Simulation summary

| compound | symmetry | case | functional | remark | mode frequency (harmonic) [cm^-1] | ω$_{harm}$ (defect B: ¹¹B → ¹⁰B) [cm^-1] |
|---|---|---|---|---|---|---|
| 3C-SiC | F-43m | B on Si's site next to P on Si's site, 3C polytype, charge 0, Cs symmetry, local vibrational mode: the 3rd highest of 4, in a phonon gap | r²SCAN | its lab check passed, but had no case like this | 692 | 699 |